At the DFT-r2SCAN level, monoclinic Nb7TiN12 (No. 6) shows a crystal density of 7.26 g cm⁻³, an energy above the convex hull of competing phases of 60 meV atom⁻¹, a cohesive energy per atom of 6.51 eV per atom and a density of states at the Fermi level of 0.23 per eV per atom. According to r2SCAN+U+rVV10, Cu3ScO6 (C2/m) has a shear modulus of elasticity of 45 GPa and a Young's modulus of 117 GPa. At the r2SCAN, against HSE06's band edges level, interstitial H in MgZnTe2 (I-42d) shows an EC − ED of 1.50 eV, an acceptor level above the VBM of 1.22 eV, a deepest defect level measured from the nearest band edge of 1.22 eV and a H⁺ interstitial formation energy at the valence band edge of 0.84 eV. At the r2SCAN+rVV10 level, the (001) surface of SbAsO3 (Cc) shows an E_surf of 0.13 J/m². According to r2SCAN+rVV10, orthorhombic PtSr3Se2 (No. 63) has a magnetic moment per atom of 0.00 Bohr magnetons per atom. According to DFT-r2SCAN, rhombohedral VRbO2 (No. 166) has a shear modulus of elasticity of 70 GPa and a Young's modulus of 176 GPa. At the r2SCANh level, Ag15Ge2P15N32 (P1) shows a calculated band gap of 2.76 eV. At the DFT-r2SCAN level, rhombohedral Ga2Sc3Fe2O10 (No. 166) (remark: the magnetic order is undecided) shows a magnetic moment per atom of 0.00 Bohr magnetons per atom. At the DFT-HSE06 level, Pb5Sn5Se9S (Cm) shows a calculated band gap of 1.05 eV. According to DFT-r2SCAN, triclinic Cu3BiLa2Sr2KO10 (No. 2) has a bulk elastic modulus of 71 GPa. According to DD-r2SCANH with spin-orbit coupling, monoclinic WSc2O6 (No. 13) has a calculated band gap of 5.20 eV. At the r2SCAN+U level, rhombohedral MoGaO3 (No. 148) shows a crystal density of 6.56 g cm⁻³ and an energy above the convex hull of competing phases of 25 meV atom⁻¹. At the DFT-r2SCAN level, monoclinic GaCaSiN3 (No. 9) shows a shear modulus of elasticity of 91 GPa and a Young's modulus of 232 GPa. At the r2SCAN+rVV10 level, the (112) surface of Ac2MgHfS6 (P21/c) shows an E_surf of 0.89 J/m². According to r2SCAN+rVV10, Cu2CdSnS4 (I-4) has a magnetic moment per atom of 0.00 Bohr magnetons per atom. At the r2SCAN+D4 level, Hf3Te2 (I4/mmm) shows a magnetic moment per atom of 0.00 Bohr magnetons per atom.